crystal	space group	system	theory	remark	ideal tensile strength (ITS, first local maximum in true stress) [GPa]	engineering tensile strain at peak stress [%]	change in ideal tensile strength relative to the pure host [%]
Cu	Fm-3m	ordered alloy with Os on 1 of 16 Cu sites, neutral Cu15Os cell of symmetry Im-3m, in tension along [110], other stresses relaxed	r²SCAN	not checked against measurements; run without spin, though a magnetic state lies lower at the highest stress; earlier instabilities weren't tested	5.11	6.7	-5.9